{"compound": "near-interface Ge dangling bond with three Ge back-bonds at GeO2/Ge(001)", "system": "0.9 Å into the Ge from interface 1, total charge 0, reaction: Ge-H + NH3 → Ge-NH2 + H2", "method": "r²SCAN+rVV10", "remark": "one path at one site in one model; a route with other bond changes is lower; an end point may not be fully relaxed; not checked against measurements", "TS energy vs. isolated neutral passivated site + NH3(g) [eV]": 1.95}